First-principles data

With r2SCAN+rVV10, we obtain for C₂H₆F₃NOSi (P2₁/c, No. 14) a H–C nearest-neighbor distance of 1.09 Å, a N–C nearest-neighbor distance of 1.46 Å, a N–O nearest-neighbor distance of 1.51 Å and a Si–F nearest-neighbor distance of 1.59 Å.

Calculations on CsScO₂ (I4̄2d, No. 122) with r2SCAN yield a Sc–O nearest-neighbor distance of 1.98 Å and a Cs–O nearest-neighbor distance of 3.12 Å.

With r2SCAN, we obtain for TiRhIr₂Al₄ (R3̄m, No. 166) a Rh–Al nearest-neighbor distance of 2.54 Å, an Ir–Al nearest-neighbor distance of 2.57 Å and a Ti–Al nearest-neighbor distance of 2.65 Å.

With r2SCAN, we obtain for SrAu (Cmcm, No. 63) a nearest-neighbour spacing d(Au–Au) of 2.96 Å and a Sr–Au nearest-neighbor distance of 3.27 Å.

Calculations on Tl₂Ba₂AgO₆ (C2/m, No. 12) with r2SCAN yield a Tl–O nearest-neighbor distance of 1.99 Å, an Ag–O nearest-neighbor distance of 2.04 Å and a Ba–O nearest-neighbor distance of 2.78 Å.

With r2SCAN+rVV10, we obtain for NH₄Al(BH₄)₄ (Fddd, No. 70) a N–H nearest-neighbor distance of 1.03 Å, a H–B nearest-neighbor distance of 1.20 Å and a H–Al nearest-neighbor distance of 1.84 Å.

With r2SCAN, we obtain for YCu₆Au₆ (Immm, No. 71) a nearest-neighbour spacing d(Cu–Cu) of 2.55 Å, a Cu–Au nearest-neighbor distance of 2.63 Å and an Y–Au nearest-neighbor distance of 2.98 Å.

Calculations on RbAuF₆ (R3̄, No. 148) with r2SCAN yield an Au–F nearest-neighbor distance of 1.91 Å and a Rb–F nearest-neighbor distance of 2.96 Å.

Calculations on CdO (Pm3̄n, No. 223) with r2SCAN yield a Cd–O nearest-neighbor distance of 2.20 Å.

With r2SCAN, we obtain for Zr6SiTe2 (P-62m) a Zr–Si nearest-neighbor distance of 2.68 Å and a Zr–Te nearest-neighbor distance of 2.93 Å.

Calculations on Pb₂SnCl₈ (C2/m, No. 12) with r2SCAN+rVV10 yield a Sn–Cl nearest-neighbor distance of 2.37 Å and a Pb–Cl nearest-neighbor distance of 2.72 Å.

With r2SCAN, we obtain for CsNaV₂O₆ (C2/c, No. 15) a V–O nearest-neighbor distance of 1.64 Å, a Na–O nearest-neighbor distance of 2.24 Å and a Cs–O nearest-neighbor distance of 3.02 Å.

With r2SCAN+U, we obtain for Mn₁₃Fe₃O₃₂ (C2/m, No. 12) a Fe–O nearest-neighbor distance of 1.89 Å and a Mn–O nearest-neighbor distance of 1.90 Å.

Calculations on C8H14N4OS (P-1) with r2SCAN+rVV10 yield a H–N nearest-neighbor distance of 1.02 Å, a C–H nearest-neighbor distance of 1.09 Å, a C–O nearest-neighbor distance of 1.23 Å, a C–N nearest-neighbor distance of 1.30 Å, a nearest-neighbour spacing d(C–C) of 1.46 Å and a C–S nearest-neighbor distance of 1.74 Å.

Calculations on La₂PdPtSn₄ (Amm2, No. 38) with r2SCAN yield a Pd–Sn nearest-neighbor distance of 2.60 Å, a Pt–Sn nearest-neighbor distance of 2.60 Å and a La–Sn nearest-neighbor distance of 3.50 Å.

With r2SCAN, we obtain for FrGaH₄ (P4₂/nmc, No. 137) a Ga–H nearest-neighbor distance of 1.59 Å and a Fr–H nearest-neighbor distance of 3.33 Å.